2H-WSe2 [P63/mmc], Cl on Se's site next to a vacancy of Se, 2H polytype, at the measured lattice, charge +1, atom: Se with 3 W at 2.52 to 2.53 Å and 1 Cl at 3.25 Å, 3.2 Å from the defect / PBEsol ΔSCF on r2SCAN geometries (remark: such values missed their lab check, which had only other elements) / Se 3d core-level shift (CLS) referenced to the ideal bulk crystal 0.46 eV